{"formula": "Mn9Co2Pt", "sg": "P-3m1, #164", "xc": "HISS", "remark": "doubtful: it includes the strain energy of another functional's geometry", "alloy formation enthalpy from the Pm-3m parent compounds Mn3Co and Mn3Pt [meV per atom]": 617.1}